According to r²SCAN, tetragonal Ra2PoO4 (I4/mmm, tetragonal) has a density of 8.75 g/cm³, an energy above competing phases of -7 meV/atom and a cohesive energy of 4.46 eV/atom.